{"compound": "pyrochlore Y2Zr2O7", "method": "r2SCAN", "hole self-trapping energy [eV]": 0.57, "depth of the self-trapped hole's level [eV]": 1.87}
{"compound": "CdZn(NH2)F3", "space_group": "Cmc21", "method": "r2SCAN", "hole self-trapping energy [eV]": 0.93, "depth of the self-trapped hole's level [eV]": 2.21}
{"compound": "Ac2BeO4", "space_group": "P2_1/c", "method": "r2SCAN", "hole self-trapping energy [eV]": 0.59, "depth of the self-trapped hole's level [eV]": 1.94}
{"compound": "Cs6SbTe5O11F7", "space_group": "P-1", "method": "r2SCAN+rVV10", "hole self-trapping energy [eV]": 1.42, "depth of the self-trapped hole's level [eV]": 3.03}
{"compound": "Si3S5", "space_group": "P-1", "method": "r2SCAN+rVV10", "hole self-trapping energy [eV]": 0.46, "depth of the self-trapped hole's level [eV]": 1.19}
{"compound": "K3SiS3", "space_group": "C2/m", "method": "r2SCAN", "hole self-trapping energy [eV]": 0.57, "depth of the self-trapped hole's level [eV]": 1.46}
{"compound": "NaSiNS", "space_group": "Pca2_1", "method": "r2SCAN", "hole self-trapping energy [eV]": 0.26, "depth of the self-trapped hole's level [eV]": 1.24}
{"compound": "Rb6K2Na3InAl4F24", "space_group": "R-3m", "method": "r2SCAN", "hole self-trapping energy [eV]": 1.65, "depth of the self-trapped hole's level [eV]": 3.29}
{"compound": "AlVO4", "space_group": "Cmcm", "method": "r2SCAN", "hole self-trapping energy [eV]": 0.15, "depth of the self-trapped hole's level [eV]": 0.80}
{"compound": "GaNbSi22O48", "space_group": "C2", "method": "r2SCAN+rVV10", "hole self-trapping energy [eV]": 1.14, "depth of the self-trapped hole's level [eV]": 2.59}
{"compound": "HfV2O7", "space_group": "Pa-3", "method": "r2SCAN", "hole self-trapping energy [eV]": 0.54, "depth of the self-trapped hole's level [eV]": 1.34}
{"compound": "johachidolite (CaAlB3O7)", "method": "r2SCAN", "hole self-trapping energy [eV]": 1.02, "depth of the self-trapped hole's level [eV]": 2.56}
{"compound": "Na2Si25C24H15I", "space_group": "P1", "method": "r2SCAN+rVV10", "hole self-trapping energy [eV]": 0.99, "depth of the self-trapped hole's level [eV]": 1.91}
{"compound": "Cu2SO4", "space_group": "Fddd", "method": "r2SCAN", "hole self-trapping energy [eV]": 0.16, "depth of the self-trapped hole's level [eV]": 0.46}
{"compound": "BaSr3HfSnO7S", "space_group": "C2/m", "method": "r2SCAN", "hole self-trapping energy [eV]": 0.37, "depth of the self-trapped hole's level [eV]": 1.52}
{"compound": "Zn4Te3Se", "space_group": "P-43m", "method": "r2SCAN+rVV10", "remark": "no self-trapped carrier was found", "hole self-trapping energy [eV]": 0.00}